- magnesium oxide (Fm-3m, no. 225), Hg_Mg, spin-1/2 center with net charge -1 and approximately cubic (O_h) symmetry: PBEsol on HSE06 geometries net unpaired spin on all mercury atoms combined 0.26 electrons, net unpaired spin on all magnesium atoms combined 0.17 electrons, net unpaired spin on all oxygen atoms combined 0.56 electrons